Computed values

a-InGaO (In:Ga = 2:1), In atom (neighbours O at 2.06, 2.08, 2.10, 2.18 and 2.18 Å; nearest metal Ga at 3.01 Å; 3.03 Å from the defect) at interstitial H (charge +1; as a hydroxyl; nearest metals In at 2.5 Å, In at 2.6 Å, In at 2.8 Å, Ga at 2.9 Å and In at 3.0 Å)
functional: r2SCAN ΔSCF
remark: not checked against measurements; a learned potential made the glass; includes a lasting rearrangement of the glass; without the cell's charged background, about 0.2 eV higher per unit of positive charge
ΔE_B(In 3d) with respect to the pristine-film In average: -0.21 eV

amorphous In-Ga-Zn-O (In:Ga:Zn = 3:1:1), In atom (neighbours O at 2.10, 2.11, 2.12, 2.17 and 2.27 Å; nearest metal Ga at 2.85 Å; 2.8 Å from the defect) at interstitial H (charge +1; as a hydroxyl; nearest metals Zn at 2.4 Å, In at 2.6 Å, In at 2.7 Å, In at 2.8 Å and In at 3.4 Å)
functional: HSE06 ΔSCF on r2SCAN geometries
remark: not checked against measurements; a learned potential made the glass; without the cell's charged background, about 0.2 eV higher per unit of positive charge
ΔE_B(In 3d) with respect to the pristine-film In average: 0.30 eV

amorphous InGaZnO4 cooled from the melt at 3 K/ps, In atom (neighbours O at 2.09, 2.12, 2.14, 2.19, 2.21 and 2.47 Å; nearest metal Zn at 2.80 Å), quenched structure 6, no defects
functional: r2SCAN ΔSCF
remark: not checked against measurements; a learned potential made the glass
ΔE_B(In 3d) with respect to the pristine-film In average: -0.27 eV

amorphous In-Ga-Zn-O (In:Ga:Zn = 2:3:1), In atom (neighbours O at 2.04, 2.12, 2.12, 2.19 and 2.19 Å; nearest metal Ga at 3.17 Å; 1.83 Å from the defect) at an O vacancy (charge +2; the missing O was bonded to 2 In and 2 Zn; nearest metals In at 1.8 Å, Zn at 2.0 Å, Zn at 2.3 Å, In at 3.0 Å and Ga at 3.3 Å)
functional: r2SCAN ΔSCF
remark: not checked against measurements; a learned potential made the glass; without the cell's charged background, about 0.2 eV higher per unit of positive charge
ΔE_B(In 3d) with respect to the pristine-film In average: -0.25 eV

amorphous In2O3, In atom (with a share of the trapped electrons; neighbours O at 2.11, 2.12, 2.15 and 2.35 Å; nearest metal In at 3.05 Å; 4.42 Å from the defect) at interstitial H (charge -1; as a hydroxyl; nearest metals In at 2.6 Å, In at 2.7 Å, In at 2.8 Å, In at 2.8 Å and In at 2.9 Å)
functional: LAK ΔSCF on r2SCAN geometries
remark: not checked against measurements; a learned potential made the glass; metals trap two of the electrons, and in HSE06 such forms are almost never as stable as charge +1; includes a lasting rearrangement of the glass; without the cell's charged background, about 0.2 eV higher per unit of positive charge
ΔE_B(In 3d) with respect to the pristine-film In average: -0.07 eV

amorphous In3GaZn2O8 with an amorphous HfO2 overlayer, In atom (bonded to 5 O at 2.09 to 2.25 Å; 2.4 Å from the defect's centre; 0.5 Å into the amorphous In3GaZn2O8 from the interface) at an O vacancy with added 2 H (charge +4; 2.1 Å into the amorphous In3GaZn2O8 from the interface) in a stack
functional: r2SCAN ΔSCF on HSE06 geometries
remark: atoms' shifts narrowly missed their lab check; one small model of the interface; includes a wider rearrangement of the stack; the passivant doesn't stay bonded at the defect
In 3d CLS vs. mean BE inside defect-free a-In3GaZn2O8: 1.37 eV

amorphous In-Ga-Zn-O (In:Ga:Zn = 2:1:2), In atom (with a share of the trapped electrons; neighbours O at 2.16, 2.25, 2.28 and 2.31 Å; nearest metal Zn at 3.08 Å; 3.91 Å from the defect) at interstitial H (charge -1; as a hydroxyl; nearest metals In at 2.6 Å, In at 2.7 Å, Ga at 2.7 Å, In at 2.8 Å and In at 3.0 Å)
functional: HSE06 ΔSCF on r2SCAN geometries
remark: not checked against measurements; a learned potential made the glass; it may ionize in a larger cell; metals trap two of the electrons, and in HSE06 such forms are almost never as stable as charge +1; includes a lasting rearrangement of the glass; without the cell's charged background, about 0.2 eV higher per unit of positive charge
ΔE_B(In 3d) with respect to the pristine-film In average: -0.89 eV

amorphous In-Ga oxide (In:Ga = 1:1), In atom (with a share of the trapped electrons; neighbours O at 2.09, 2.11, 2.40 and 2.40 Å; nearest metal In at 2.80 Å; 2.63 Å from the defect) at interstitial H (charge -1; as a hydroxyl; nearest metals In at 2.5 Å, In at 2.5 Å, In at 2.6 Å, In at 2.8 Å and Ga at 3.0 Å)
functional: HSE06 ΔSCF on r2SCAN geometries
remark: not checked against measurements; a learned potential made the glass; metals trap two of the electrons, and in HSE06 such forms are almost never as stable as charge +1; includes a lasting rearrangement of the glass; without the cell's charged background, about 0.2 eV higher per unit of positive charge
ΔE_B(In 3d) with respect to the pristine-film In average: -0.06 eV

amorphous Al2O3 on amorphous InGaZnO4, In atom (bonded to 4 O at 2.07 to 2.31 Å and 1 S at 2.46 Å; bonded to the added S; 1.2 Å into the amorphous InGaZnO4 from the interface) at an O vacancy with added S (charge 0; 0.3 Å into the amorphous Al2O3 from the interface) in a stack
functional: r2SCAN ΔSCF on HSE06 geometries
remark: atoms' shifts narrowly missed their lab check; one small model of the interface; includes a wider rearrangement of the stack
In 3d CLS vs. mean BE inside defect-free a-InGaZnO4: 0.51 eV

amorphous In-Ga-Zn oxide (In:Ga:Zn = 3:1:2), In atom (neighbours O at 2.05, 2.16, 2.23 and 2.23 Å; H at 1.87 Å; nearest metal Zn at 3.13 Å; 1.87 Å from the defect) at an O vacancy with one H 3.6 Å away (charge -1; as H on metal; the missing O was bonded to 3 In and 1 Ga; the metals nearest to the vacant site are Zn at 1.5 Å, Ga at 1.6 Å, In at 2.5 Å, Zn at 2.8 Å and Zn at 3.5 Å)
functional: r2SCAN ΔSCF
remark: not checked against measurements; a learned potential made the glass; it may ionize in a larger cell; metals trap two of the electrons, and in HSE06 such forms are almost never as stable as charge +1; without the cell's charged background, about 0.2 eV higher per unit of positive charge
ΔE_B(In 3d) with respect to the pristine-film In average: -0.07 eV

amorphous In-Ga-Zn-O (In:Ga:Zn = 1:4:1), In atom (neighbours O at 2.07, 2.17, 2.27, 2.32 and 2.46 Å; H at 1.75 Å; nearest metal Ga at 2.98 Å; 1.75 Å from the defect) at interstitial H (charge -1; as H on metal; nearest metals In at 1.7 Å, Ga at 2.6 Å, In at 2.7 Å, Ga at 2.8 Å and Zn at 2.8 Å)
functional: HSE06 ΔSCF on r2SCAN geometries
remark: not checked against measurements; a learned potential made the glass; usually not the lowest form at this charge; without the cell's charged background, about 0.2 eV higher per unit of positive charge
ΔE_B(In 3d) with respect to the pristine-film In average: -0.49 eV

zinc blende InP (F-43m, #216), substitutional nitrogen on the phosphorus site next to hydrogen in an interstitial position, charge +1, atom: In with 1 N at 2.25 Å and 3 P at 2.54 to 2.58 Å, 2.3 Å from the defect
functional: HSE06 ΔSCF on r2SCAN geometries
remark: such values missed their lab check, which had only other elements; one k-point can split like atoms by about 0.3 eV
binding-energy shift of the In 3d photoemission peak from its position in the defect-free material: 0.43 eV

amorphous In-Ga-Zn-O (In:Ga:Zn = 1:1:2), metal with a share of the trapped electrons at an O vacancy holding one H (charge -1; with two electrons trapped on metals)
functional: HSE06 ΔSCF on r2SCAN geometries
remark: not checked against measurements; a learned potential made the glass; without the cell's charged background, about 0.2 eV higher per unit of positive charge; some sites may ionize in a larger cell; some sites include a lasting rearrangement of the glass; most sites are probably less stable than at charge +1
mean In 3d core-level binding-energy shift over the 7 sites bonded to 3 O (relative to the In mean in the defect-free film): -0.24 eV
mean In 3d core-level binding-energy shift over the 12 sites bonded to 4 O (relative to the In mean in the defect-free film): -0.53 eV

amorphous In-Ga-Zn oxide (In:Ga:Zn = 3:2:1), In atom (neighbours O at 2.09, 2.12, 2.21, 2.33 and 2.45 Å; H at 1.85 Å; nearest metal Zn at 3.10 Å; 1.85 Å from the defect) at interstitial H (charge -1; as H on metal; nearest metals In at 1.9 Å, In at 1.9 Å, Zn at 2.3 Å, In at 2.7 Å and Ga at 3.3 Å)
functional: LAK ΔSCF on r2SCAN geometries
remark: not checked against measurements; a learned potential made the glass; usually not the lowest form at this charge; without the cell's charged background, about 0.2 eV higher per unit of positive charge
ΔE_B(In 3d) with respect to the pristine-film In average: 0.33 eV

amorphous In-Ga-Zn-O (In:Ga:Zn = 2:1:1), In atom (neighbours O at 2.06, 2.15, 2.20 and 2.25 Å; H at 1.77 Å; nearest metal Zn at 3.03 Å; 1.77 Å from the defect) at an O vacancy with one H 2.6 Å away (charge -1; as H on metal; the missing O was bonded to 2 In and 2 Zn; the metals nearest to the vacant site are Zn at 1.6 Å, In at 1.9 Å, In at 2.1 Å, Zn at 2.5 Å and Zn at 3.5 Å)
functional: HSE06 ΔSCF on r2SCAN geometries
remark: not checked against measurements; a learned potential made the glass; metals trap two of the electrons, and in HSE06 such forms are almost never as stable as charge +1; without the cell's charged background, about 0.2 eV higher per unit of positive charge
ΔE_B(In 3d) with respect to the pristine-film In average: -0.07 eV

amorphous InGaZnO4 with an amorphous SiO2 overlayer (model #2), In atom (bonded to 4 O at 2.10 to 2.12 Å and 1 N at 2.13 Å; bonded to the added N; 0.1 Å into the amorphous InGaZnO4 from the interface) at an O vacancy with added N (charge -1; 1.7 Å into the amorphous SiO2 from the interface) in a stack
functional: HSE06 ΔSCF
remark: atoms' shifts narrowly missed their lab check; one small model of the interface
In 3d CLS vs. mean BE inside defect-free a-InGaZnO4: -0.23 eV

amorphous In-Zn oxide (In:Zn = 5:1), In atom (neighbours O at 2.07, 2.11, 2.12, 2.12 and 2.17 Å; nearest metal In at 3.17 Å; 1.98 Å from the defect) at an O vacancy (charge +2; the missing O was bonded to 4 In; nearest metals In at 2.0 Å, In at 2.5 Å, In at 2.9 Å, In at 3.0 Å and Zn at 3.2 Å)
functional: r2SCAN ΔSCF
remark: not checked against measurements; a learned potential made the glass; includes a lasting rearrangement of the glass; without the cell's charged background, about 0.2 eV higher per unit of positive charge
ΔE_B(In 3d) with respect to the pristine-film In average: 0.06 eV

a-InGaO (In:Ga = 1:2), In atom (neighbours O at 2.04, 2.07, 2.14, 2.18 and 2.38 Å; nearest metal Ga at 2.91 Å; 3.25 Å from the defect) at an O vacancy (charge +2; the missing O was bonded to 1 In and 2 Ga; nearest metals Ga at 2.1 Å, Ga at 2.4 Å, Ga at 2.8 Å, In at 3.2 Å and Ga at 3.4 Å)
functional: LAK ΔSCF on r2SCAN geometries
remark: not checked against measurements; a learned potential made the glass; includes a lasting rearrangement of the glass; without the cell's charged background, about 0.2 eV higher per unit of positive charge
ΔE_B(In 3d) with respect to the pristine-film In average: 0.40 eV

a-InZnO (In:Zn = 1:2), In atom (with a share of the trapped electrons; neighbours O at 2.06, 2.09 and 2.31 Å; nearest metal Zn at 2.56 Å; 3.11 Å from the defect) at interstitial H (charge -1; as a hydroxyl; nearest metals Zn at 2.5 Å, Zn at 2.7 Å, In at 2.8 Å, Zn at 2.8 Å and In at 3.1 Å)
functional: r2SCAN ΔSCF
remark: not checked against measurements; a learned potential made the glass; it may ionize in a larger cell; metals trap two of the electrons, and in HSE06 such forms are almost never as stable as charge +1; includes a lasting rearrangement of the glass; without the cell's charged background, about 0.2 eV higher per unit of positive charge
ΔE_B(In 3d) with respect to the pristine-film In average: -0.89 eV

amorphous In-Zn oxide (In:Zn = 1:1), In atom (with a share of the trapped electrons; neighbours O at 2.11, 2.14, 2.26 and 2.46 Å; nearest metal In at 2.83 Å; 1.69 Å from the defect) at an O vacancy with one H 4.6 Å away (charge -1; as H on metal; the missing O was bonded to 3 In and 1 Zn; the metals nearest to the vacant site are In at 1.7 Å, In at 2.3 Å, In at 2.5 Å, In at 2.5 Å and Zn at 3.5 Å)
functional: LAK ΔSCF on r2SCAN geometries
remark: not checked against measurements; a learned potential made the glass; it may ionize in a larger cell; metals trap two of the electrons, and in HSE06 such forms are almost never as stable as charge +1; without the cell's charged background, about 0.2 eV higher per unit of positive charge
ΔE_B(In 3d) with respect to the pristine-film In average: -0.65 eV

amorphous In-Ga oxide (In:Ga = 1:5), In atom (neighbours O at 2.15, 2.18, 2.18 and 2.25 Å; H at 1.68 Å; nearest metal Ga at 2.84 Å; 1.68 Å from the defect) at an O vacancy holding one H (charge -1; as H on metal; the missing O was bonded to 1 In and 2 Ga; nearest metals Ga at 1.4 Å, Ga at 1.6 Å, In at 2.4 Å, Ga at 2.8 Å and Ga at 3.4 Å)
functional: r2SCAN ΔSCF
remark: not checked against measurements; a learned potential made the glass; metals trap two of the electrons, and in HSE06 such forms are almost never as stable as charge +1; without the cell's charged background, about 0.2 eV higher per unit of positive charge
ΔE_B(In 3d) with respect to the pristine-film In average: -0.26 eV

amorphous In-Ga-Zn-O (In:Ga:Zn = 1:1:4), In atom (with a share of the trapped electrons; neighbours O at 2.06, 2.09 and 2.13 Å; nearest metal Zn at 2.76 Å; 1.78 Å from the defect) at an O vacancy (charge 0; the missing O was bonded to 1 In and 2 Zn; nearest metals Zn at 1.6 Å, Zn at 1.7 Å, In at 1.8 Å, Zn at 2.8 Å and In at 3.0 Å)
functional: r2SCAN ΔSCF
remark: not checked against measurements; a learned potential made the glass
ΔE_B(In 3d) with respect to the pristine-film In average: -0.53 eV

amorphous In-Ga-Zn oxide (In:Ga:Zn = 10:1:1), In atom (neighbours O at 2.12, 2.17, 2.18, 2.21 and 2.39 Å; H at 1.82 Å; nearest metal Ga at 3.15 Å; 1.82 Å from the defect) at an O vacancy with one H 2.6 Å away (charge -1; as H on metal; the missing O was bonded to 3 In; the metals nearest to the vacant site are In at 1.9 Å, In at 2.2 Å, In at 2.3 Å, In at 2.9 Å and Zn at 3.2 Å)
functional: r2SCAN ΔSCF
remark: not checked against measurements; a learned potential made the glass; it may ionize in a larger cell; metals trap two of the electrons, and in HSE06 such forms are almost never as stable as charge +1; without the cell's charged background, about 0.2 eV higher per unit of positive charge
ΔE_B(In 3d) with respect to the pristine-film In average: -0.35 eV

amorphous In-Ga-Zn-O (In:Ga:Zn = 1:2:1), In atom (neighbours O at 2.10, 2.12, 2.14, 2.22, 2.24 and 2.32 Å; nearest metal In at 3.07 Å; 2.73 Å from the defect) at interstitial H (charge +1; as a hydroxyl; nearest metals Zn at 2.4 Å, Ga at 2.4 Å, In at 2.6 Å, In at 2.6 Å and In at 2.7 Å)
functional: HSE06 ΔSCF on r2SCAN geometries
remark: not checked against measurements; a learned potential made the glass; without the cell's charged background, about 0.2 eV higher per unit of positive charge
ΔE_B(In 3d) with respect to the pristine-film In average: 0.16 eV

a-InZnO (In:Zn = 2:1), In atom (neighbours O at 2.15, 2.19, 2.20 and 2.20 Å; H at 1.74 Å; nearest metal Zn at 3.08 Å; 1.74 Å from the defect) at an O vacancy with one H 3.7 Å away (charge -1; as H on metal; the missing O was bonded to 1 In and 2 Zn; the metals nearest to the vacant site are Zn at 1.7 Å, In at 1.8 Å, Zn at 1.8 Å, Zn at 3.0 Å and In at 3.4 Å)
functional: LAK ΔSCF on r2SCAN geometries
remark: not checked against measurements; a learned potential made the glass; it may ionize in a larger cell; metals trap two of the electrons, and in HSE06 such forms are almost never as stable as charge +1; without the cell's charged background, about 0.2 eV higher per unit of positive charge
ΔE_B(In 3d) with respect to the pristine-film In average: 0.04 eV

amorphous In-Ga-Zn oxide (In:Ga:Zn = 5:1:3), In atom (neighbours O at 2.04, 2.07, 2.08, 2.29 and 2.35 Å; nearest metal Zn at 3.09 Å; 2.56 Å from the defect) at an O vacancy (charge +2; the missing O was bonded to 2 In and 2 Zn; nearest metals In at 2.1 Å, Zn at 2.4 Å, In at 2.6 Å, Zn at 2.8 Å and Zn at 2.8 Å)
functional: r2SCAN ΔSCF
remark: not checked against measurements; a learned potential made the glass; includes a lasting rearrangement of the glass; without the cell's charged background, about 0.2 eV higher per unit of positive charge
ΔE_B(In 3d) with respect to the pristine-film In average: -0.07 eV

CuAu-type In0.5Ga0.5As, substitutional palladium on the gallium site, In and Ga in alternate (001) planes (the real alloy is mostly random), charge +1, atom: In with 4 As at 2.63 to 2.67 Å, 4.0 Å from the defect
functional: HSE06 ΔSCF on r2SCAN geometries
remark: such values missed their lab check, which had only other elements; one k-point can split like atoms by about 0.3 eV
binding-energy shift of the In 3d photoemission peak from its position in the defect-free material: 0.13 eV

amorphous In-Zn oxide (In:Zn = 1:5), random atom, defect-free
functional: HSE06 ΔSCF on r2SCAN geometries
remark: not checked against measurements; a learned potential made the glass
avg. ΔBE(In 3d) (12 sites, vs. mean In BE of the defect-free film): -0.19 eV
lowest of 12 site-resolved indium 3d binding-energy shifts, with the indium mean in the defect-free film taken as zero: -0.58 eV
In 3d BE shift vs. the defect-free film's In mean (highest of 12 sites): 0.39 eV
intersite spread in the chemical shift of the In 3d photoelectron binding energy (1σ, 12 sites): 0.29 eV
mean In 3d core-level binding-energy shift over the 4 sites bonded to 5 O (relative to the In mean in the defect-free film): -0.23 eV
mean In 3d core-level binding-energy shift over the 6 sites bonded to 6 O (relative to the In mean in the defect-free film): -0.32 eV

amorphous In-Zn oxide (In:Zn = 1:3), In atom (neighbours O at 2.05, 2.12, 2.14, 2.18 and 2.24 Å; nearest metal Zn at 2.93 Å), defect-free, quenched sample 6
functional: r2SCAN ΔSCF
remark: not checked against measurements; a learned potential made the glass
ΔE_B(In 3d) with respect to the pristine-film In average: -0.03 eV

amorphous In-Ga-Zn-O (In:Ga:Zn = 2:1:3), In atom (with a share of the trapped electrons; neighbours O at 2.23, 2.31 and 2.32 Å; nearest metal Zn at 3.07 Å; 4.09 Å from the defect) at interstitial H (charge -1; as a hydroxyl; nearest metals Zn at 2.3 Å, In at 2.5 Å, Zn at 2.6 Å, In at 2.8 Å and In at 2.8 Å)
functional: r2SCAN ΔSCF
remark: not checked against measurements; a learned potential made the glass; it may ionize in a larger cell; metals trap two of the electrons, and in HSE06 such forms are almost never as stable as charge +1; without the cell's charged background, about 0.2 eV higher per unit of positive charge
ΔE_B(In 3d) with respect to the pristine-film In average: -0.71 eV

amorphous In-Ga-Zn oxide (In:Ga:Zn = 1:3:2), In atom (with a share of the trapped electrons; neighbours O at 2.12, 2.15, 2.21 and 2.23 Å; nearest metal In at 2.74 Å; 3.24 Å from the defect) at interstitial H (charge -1; as a hydroxyl; nearest metals Ga at 2.3 Å, Zn at 2.5 Å, Zn at 3.0 Å, In at 3.2 Å and Zn at 3.4 Å)
functional: HSE06 ΔSCF on r2SCAN geometries
remark: not checked against measurements; a learned potential made the glass; metals trap two of the electrons, and in HSE06 such forms are almost never as stable as charge +1; without the cell's charged background, about 0.2 eV higher per unit of positive charge
ΔE_B(In 3d) with respect to the pristine-film In average: -0.67 eV

amorphous In-Ga-Zn-O (In:Ga:Zn = 4:1:1), nearest metal to an H on metal at an O vacancy holding two H (charge 0)
functional: HSE06 ΔSCF on r2SCAN geometries
remark: not checked against measurements; a learned potential made the glass; some sites include a lasting rearrangement of the glass
mean In 3d core-level binding-energy shift over 10 In sites (relative to the In mean in the defect-free film): 0.00 eV
lowest In 3d chemical shift from the mean indium binding energy in the defect-free film (10 sites where the atom is indium): -0.58 eV
shift in In 3d core-electron binding energy (ΔCEBE) from the In average of the film without defects, maximum of 10 indium sites: 0.34 eV
In 3d ΔBE spread (1σ over the 10 selected sites that are In): 0.26 eV
ΔBE(In 3d) vs. the defect-free film's In mean, avg. of the 4 sites bonded to 4 O + 1 H: 0.13 eV
ΔBE(In 3d) vs. the defect-free film's In mean, avg. of the 5 sites bonded to 5 O + 1 H: -0.09 eV